DFT results

formula	system	functional	theoretical thin-slab band gap including surface states before the reaction [eV]	position of the slab's highest filled level on the vacuum scale prior to the reaction step [eV]	pre-reaction slab LUMO (vs. vacuum) [eV]	theoretical thin-slab band gap with surface states for the activated complex [eV]	theoretical thin-slab band gap including surface states after the reaction and removal of any gaseous product [eV]	vacuum-aligned highest occupied eigenvalue of the slab in the final state without any gas-phase product [eV]
hydroxylated α-cristobalite SiO₂(101) (single silanols, 4.9 OH/nm²)	reaction O-SiH2(SiH3)* + H2O → O-SiH2(OH)* + SiH4 (co-reactant's ligand exchange; following O-H* + Si3H8 → O-SiH2(SiH3)* + SiH4; the grafted Si is bonded to one O of the surface), cell area 1.63 nm²	HSE06-D3(BJ)//r2SCAN+rVV10	6.36	-7.66	-1.30	4.38	7.53	-8.80